Calculated properties

| Compound | Space group | Theory | Remark | Result | experiment |
|---|---|---|---|---|---|
| Mn$_2$O(PO$_4$) | C2/c | HSE | - | maximum on-site magnetic moment 4.24 Bohr magnetons; saturation magnetisation μ_0M_s 0.13 T; E(lowest non-FM order) − E(FM) -61 meV per magnetic atom | - |
| SrCr$_3$O$_4$ | Pm$\bar{3}$n | r²SCAN+U | - | maximum on-site magnetic moment 2.91 Bohr magnetons; saturation magnetisation μ_0M_s 0.00 T | - |
| Na2Li2Mn2P2S | I4mm | r²SCAN | - | maximum on-site magnetic moment 3.77 Bohr magnetons; saturation magnetisation μ_0M_s 0.00 T; E(lowest non-FM order) − E(FM) -556 meV per magnetic atom | - |
| GdAlO$_2$ | P2$_1$/m | r²SCAN | - | maximum on-site magnetic moment 6.84 Bohr magnetons; saturation magnetisation μ_0M_s 0.00 T; absolute spin polarisation at the Fermi level 0.00 %; E(lowest non-FM order) − E(FM) -5 meV per magnetic atom | - |
| YMo$_4$Fe$_8$ | I4/mmm | r²SCAN | - | maximum on-site magnetic moment 2.80 Bohr magnetons; saturation magnetisation μ_0M_s 1.13 T; absolute spin polarisation at the Fermi level 8 %; E(lowest non-FM order) − E(FM) 110 meV per magnetic atom | - |
| Y3Fe4Ni2Ge6 | I4/mmm | GGA-PBEsol | - | maximum on-site magnetic moment 1.03 Bohr magnetons; saturation magnetisation μ_0M_s 0.00 T; absolute spin polarisation at the Fermi level 0.00 %; E(lowest non-FM order) − E(FM) -6 meV per magnetic atom | - |
| GeTaSe4 | P2/c | r²SCAN+rVV10 | - | maximum on-site magnetic moment 0.39 Bohr magnetons; saturation magnetisation μ_0M_s 0.00 T; absolute spin polarisation at the Fermi level 5 % | - |
| η-Mo$_3$Mn$_3$C | - | GGA-PBEsol | - | maximum on-site magnetic moment 0.44 Bohr magnetons; saturation magnetisation μ_0M_s 0.12 T; absolute spin polarisation at the Fermi level 1 %; E(lowest non-FM order) − E(FM) 5 meV per magnetic atom | - |
| SrMo2O6 | Pmma | r²SCAN | the magnetic order is undecided | maximum on-site magnetic moment 0.58 Bohr magnetons; saturation magnetisation μ_0M_s 0.17 T | - |
| nickel oxide | Cmcm | r²SCAN+U | - | maximum on-site magnetic moment 1.64 Bohr magnetons; saturation magnetisation μ_0M_s 0.00 T; E(lowest non-FM order) − E(FM) -74.5 meV per magnetic atom | NiO (rock salt, Fm-3m): ordered moment 2 μB (for Ni) |
| BaCo2SnN2 | P-1 | r²SCAN | the magnetic order is undecided | maximum on-site magnetic moment 2.02 Bohr magnetons; saturation magnetisation μ_0M_s 0.34 T; absolute spin polarisation at the Fermi level 30 % | - |
| Mn5NiSi6 | P3 | r²SCAN | - | maximum on-site magnetic moment 2.30 Bohr magnetons; saturation magnetisation μ_0M_s 0.76 T; absolute spin polarisation at the Fermi level 75 %; E(lowest non-FM order) − E(FM) 21 meV per magnetic atom | - |
| In$_2$Ti$_2$VS$_6$ | P$\bar{3}$1m | r²SCAN | - | maximum on-site magnetic moment 1.87 Bohr magnetons; saturation magnetisation μ_0M_s 0.00 T; absolute spin polarisation at the Fermi level 0.00 %; E(lowest non-FM order) − E(FM) -41 meV per magnetic atom | - |
| SnVO$_3$F | Pca2$_1$ | r²SCAN+rVV10 | the magnetic order is undecided | maximum on-site magnetic moment 1.48 Bohr magnetons; saturation magnetisation μ_0M_s 0.34 T; E(lowest non-FM order) − E(FM) 0.0 meV per magnetic atom | - |
| CeScCdH$_7$ | P4/nmm | r²SCAN+rVV10 | the magnetic order is undecided | maximum on-site magnetic moment 0.94 Bohr magnetons; saturation magnetisation μ_0M_s 0.12 T; absolute spin polarisation at the Fermi level 41 %; E(lowest non-FM order) − E(FM) 3 meV per magnetic atom | - |
| Tm$_5$OsTe$_4$ | I4/m | r²SCAN+rVV10 | 4f moments left out; the magnetic order is undecided | maximum on-site magnetic moment 0.06 Bohr magnetons; saturation magnetisation μ_0M_s 0.04 T; absolute spin polarisation at the Fermi level 87 % | - |
| FeSc$_3$O$_6$ | P$\bar{1}$ | r²SCAN+U | - | maximum on-site magnetic moment 4.00 Bohr magnetons; saturation magnetisation μ_0M_s 0.00 T; E(lowest non-FM order) − E(FM) -72 meV per magnetic atom | - |
| CoMn$_2$O$_5$ | Imma | r²SCAN+U | - | maximum on-site magnetic moment 2.69 Bohr magnetons; saturation magnetisation μ_0M_s 0.41 T; E(lowest non-FM order) − E(FM) -36 meV per magnetic atom | - |
| Cs$_2$VO(SO$_4$)$_2$ | Cc | r²SCAN+U+rVV10 | the magnetic order is undecided | maximum on-site magnetic moment 0.71 Bohr magnetons; saturation magnetisation μ_0M_s 0.00 T; E(lowest non-FM order) − E(FM) 0.0 meV per magnetic atom | - |
| cobalt dioxide | I$\bar{4}$2d | r²SCAN+U | - | maximum on-site magnetic moment 2.80 Bohr magnetons; saturation magnetisation μ_0M_s 0.00 T; E(lowest non-FM order) − E(FM) -657 meV per magnetic atom | - |
| MgNiFeSnSe$_4$ | Pmmn | r²SCAN+rVV10 | - | maximum on-site magnetic moment 3.14 Bohr magnetons; saturation magnetisation μ_0M_s 0.00 T; absolute spin polarisation at the Fermi level 0.00 %; E(lowest non-FM order) − E(FM) -187 meV per magnetic atom | - |
| FePdSb$_2$ | P$\bar{3}$m1 | r²SCAN+rVV10 | - | maximum on-site magnetic moment 2.70 Bohr magnetons; saturation magnetisation μ_0M_s 0.00 T; absolute spin polarisation at the Fermi level 0.00 %; E(lowest non-FM order) − E(FM) -42 meV per magnetic atom | - |
| NiMoO$_3$ | P2$_1$/m | r²SCAN+U | - | maximum on-site magnetic moment 1.66 Bohr magnetons; saturation magnetisation μ_0M_s 0.43 T; absolute spin polarisation at the Fermi level 100 %; E(lowest non-FM order) − E(FM) -46 meV per magnetic atom | - |
| NbTeF$_2$ | P2/m | r²SCAN+rVV10 | - | maximum on-site magnetic moment 0.41 Bohr magnetons; saturation magnetisation μ_0M_s 0.00 T; absolute spin polarisation at the Fermi level 0.00 %; E(lowest non-FM order) − E(FM) -8 meV per magnetic atom | - |
| Mn$_4$BeAlB$_4$ | Pmmm | r²SCAN | - | maximum on-site magnetic moment 2.38 Bohr magnetons; saturation magnetisation μ_0M_s 0.00 T; absolute spin polarisation at the Fermi level 0.00 %; E(lowest non-FM order) − E(FM) -93 meV per magnetic atom | - |
| Fe$_3$CoAl$_4$ | Cmmm | r²SCAN | - | maximum on-site magnetic moment 2.03 Bohr magnetons; saturation magnetisation μ_0M_s 0.00 T; absolute spin polarisation at the Fermi level 0.00 % | - |
| TiV$_2$O$_4$ | Cm | r²SCAN+U | - | maximum on-site magnetic moment 2.10 Bohr magnetons; saturation magnetisation μ_0M_s 0.00 T | - |
| Ti$_3$Mn$_2$H$_2$ | I4/mmm | GGA-PBEsol | the magnetic order is undecided | maximum on-site magnetic moment 0.49 Bohr magnetons; saturation magnetisation μ_0M_s 0.10 T; absolute spin polarisation at the Fermi level 36 %; E(lowest non-FM order) − E(FM) 0.0 meV per magnetic atom | - |
| Sc$_2$FePt | Fm$\bar{3}$m | r²SCAN | - | maximum on-site magnetic moment 1.93 Bohr magnetons; saturation magnetisation μ_0M_s 0.00 T; absolute spin polarisation at the Fermi level 0.00 %; E(lowest non-FM order) − E(FM) -50 meV per magnetic atom | - |
| Al$_2$RuO$_5$ | Cmcm | r²SCAN | - | maximum on-site magnetic moment 0.89 Bohr magnetons; saturation magnetisation μ_0M_s 0.00 T; E(lowest non-FM order) − E(FM) -120 meV per magnetic atom | - |
| Co2Rh4Be3Al2 | I4mm | r²SCAN | - | maximum on-site magnetic moment 1.96 Bohr magnetons; saturation magnetisation μ_0M_s 0.00 T; absolute spin polarisation at the Fermi level 0.00 %; E(lowest non-FM order) − E(FM) -4 meV per magnetic atom | - |
| MgMn$_2$Rh$_2$P$_4$ | Cmcm | r²SCAN+rVV10 | - | maximum on-site magnetic moment 3.71 Bohr magnetons; saturation magnetisation μ_0M_s 0.00 T; absolute spin polarisation at the Fermi level 0.00 %; E(lowest non-FM order) − E(FM) -9 meV per magnetic atom | - |